Task: estimate the DFT-PBE result for theta-alumina (001) (thickness t = 21.9 Å).
Answer: E_vac − E_CBM 3.68 eV
Experiment gives Al2O3 (phase not stated) an electron affinity of 1.92 eV.